Computed values

Q: What does LDA give for intermetallic TaMn in Pm-3m?
A: The volume is 13.5 Å³ per atom.

Task: estimate the GGA-PBEsol result for ZrNaPO5 in C2/c.
Answer: G_VRH 25.46 GPa, VRH Young's modulus 68.66 GPa, Poisson's ratio (Voigt–Reuss–Hill average) 0.348, speed of sound (longitudinal, polycrystalline) 5.480 km/s and speed of sound (shear waves, polycrystal) 2.645 km/s

Task: estimate the GGA-PBEsol result for MgLi2BrCl3 in Amm2.
Answer: speed of sound (shear waves, polycrystal) 2.408 km/s and elastic Debye temperature θ_D 293.3 K

Task: estimate the HSE result for Ga2In3P4As in Imm2 (under biaxial strain of -0.5% in the (001) plane).
Answer: largest In–ligand distance in the first coordination shell 2.600 angstrom and out-of-plane strain normal to (001) 0.482 %